Computed values

V3O7 [P-1, no. 2] / r²SCAN+U (remark: the magnetic order is undecided) / site magnetic moment (max.) 0.72 μ_B / net magnetization 0.10 T / magnetic energy difference ΔE = E_other − EFM (lowest-energy other order) 0.0 meV per magnetic atom
VMnNi6 [P4/mmm, no. 123] / r²SCAN+rVV10 / site magnetic moment (max.) 3.68 μ_B / spin polarization ratio at the Fermi energy (absolute value) 50 % / magnetic energy difference ΔE = E_other − EFM (lowest-energy other order) 9 meV per magnetic atom
Mn3Ir3BeGe2 [P-62m, no. 189] / r²SCAN / site magnetic moment (max.) 3.82 μ_B / net magnetization 1.22 T / spin polarization ratio at the Fermi energy (absolute value) 39 % / magnetic energy difference ΔE = E_other − EFM (lowest-energy other order) 63 meV per magnetic atom
Sc2Ti2MnPt5 [Cmcm, no. 63] / r²SCAN / site magnetic moment (max.) 3.90 μ_B / net magnetization 0.00 T / spin polarization ratio at the Fermi energy (absolute value) 0.0 % / magnetic energy difference ΔE = E_other − EFM (lowest-energy other order) -37 meV per magnetic atom
Cs2PtSb2 [Cmcm] / HSEsol / site magnetic moment (max.) 0.09 μ_B / net magnetization 0.04 T
RbMnTiO4 [P2_1/m, no. 11] / r²SCAN+U+rVV10 / site magnetic moment (max.) 3.32 μ_B / net magnetization 0.00 T / magnetic energy difference ΔE = E_other − EFM (lowest-energy other order) -27 meV per magnetic atom
CsMnVO4 [P1] / r²SCAN+U / site magnetic moment (max.) 3.94 μ_B / net magnetization 0.00 T / magnetic energy difference ΔE = E_other − EFM (lowest-energy other order) -5 meV per magnetic atom
Na2CrCl4 [C2/c, no. 15] / r²SCAN+U / site magnetic moment (max.) 3.37 μ_B / net magnetization 0.00 T / magnetic energy difference ΔE = E_other − EFM (lowest-energy other order) -36.9 meV per magnetic atom
CsRbCo2O5 [R3] / r²SCAN / site magnetic moment (max.) 2.64 μ_B / net magnetization 0.00 T / magnetic energy difference ΔE = E_other − EFM (lowest-energy other order) -576 meV per magnetic atom
Ta3Co8Be3 [Fm-3m] / r²SCAN (remark: the magnetic order is undecided) / site magnetic moment (max.) 1.22 μ_B / net magnetization 0.00 T / spin polarization ratio at the Fermi energy (absolute value) 0.0 % / magnetic energy difference ΔE = E_other − EFM (lowest-energy other order) -4 meV per magnetic atom
Ca2Co3Zn14 [R-3m, no. 166] / r²SCAN / site magnetic moment (max.) 1.38 μ_B / net magnetization 0.17 T / spin polarization ratio at the Fermi energy (absolute value) 34 % / magnetic energy difference ΔE = E_other − EFM (lowest-energy other order) 36 meV per magnetic atom
NbCrGe [P-62m] / r²SCAN / site magnetic moment (max.) 2.68 μ_B / spin polarization ratio at the Fermi energy (absolute value) 69 %